DFT results

| Formula | Symmetry | System | Method | Remark | Result |
|---|---|---|---|---|---|
| Ni₀.₅Co₀.₅Ta₂O₆ | P4₂/mnm | random-alloy phase | HSE06 | - | theoretical VBM–CBM gap 4.0 eV |
| hexagonal LaNi₂Rh₃(0001) surface | P6/mmm | LaNi₂ termination above 3 Rh | r2SCAN | - | work function 3.8 eV |
| hexagonal Ho₆CoTe₂ | P6̄2m | - | r2SCAN+rVV10 | - | formation enthalpy -0.8 eV per atom |
| rhombohedral PbSnTe₂(011̄8) surface | R3m | Sn termination above Te, from the bulk band edges | r2SCAN+rVV10 | - | ionization energy 4.3 eV |
| orthorhombic Zr₂WO₄(PO₄)₂ | Pbcn | Nb_Zr | r2SCAN with HSE06 band edges | further charges may be stable | unpaired electron count at charge +1 0.00; unpaired electron count at charge 0 1 |
| tetragonal Be₂TeSe(112) surface | P4̄m2 | Be₂TeSe termination above Be₂TeSe, from the bulk band edges | HSE06 | - | ionization energy 5.9 eV |
| ZnBeTe2 | Pmn21 | Li on Be's site | r2SCAN+rVV10 with HSE06 band edges | - | transition level ε(0/-) measured from the VBM 0.06 eV; transition level ε(0/-) measured down from the CBM 2.56 eV |
| rhombohedral InGeTe₂ | R3̄m | - | r2SCAN+rVV10 | - | V/N 28 Å3/atom |